First-principles data

r2SCAN predicts that the (116) face of Ta$_2$O$_5$ (I-4m2, No. 119) has a γ$_{surf}$ of 1.33 J/m2.

r2SCAN+rVV10 gives a (0 0 1)-oriented Be2HfZrTe2 surface (#38) a γ$_{surf}$ of 0.22 J/m2.

r2SCAN predicts that the (111) face of Mn$_8$Pt$_7$Be (I4/mmm, No. 139) has a γ$_{surf}$ of 1.64 J/m2.

r2SCAN+rVV10 predicts that the (011) face of In$_2$WO$_4$ (P2$_1$2$_1$2$_1$, No. 19) has a γ$_{surf}$ of 0.31 J/m2.

PBEsol gives the (11-26) face of BaCu$_2$Ga (R-3m, No. 166) a γ$_{surf}$ of 0.88 J/m2.

r2SCAN predicts that the (02-1) face of NiV$_{11}$O$_{18}$ (P1, No. 1) has a γ$_{surf}$ of 1.37 J/m2.

r2SCAN+rVV10 gives the (13-3) face of InAl$_2$Sb$_3$ (Cc, No. 9) a γ$_{surf}$ of 0.69 J/m2.

r2SCAN predicts that the (12-32) face of AcCu$_7$In$_6$O$_{14}$ (R-3, No. 148) has a γ$_{surf}$ of 0.72 J/m2.

r2SCAN gives the (103) face of FePt$_2$ (I4/mmm, No. 139) a γ$_{surf}$ of 1.84 J/m2.

r2SCAN gives the (110) face of In$_2$SnTe (I-42d, No. 122) a γ$_{surf}$ of 0.38 J/m2.

r2SCAN predicts that the (101) face of Sr$_2$NiO$_4$ (Pnma, No. 62) (remark: may be polar) has a γ$_{surf}$ of 0.74 J/m2.

r2SCAN predicts that the (111) face of Zr$_5$AgIn$_2$ (I4/mcm, No. 140) has a γ$_{surf}$ of 1.60 J/m2.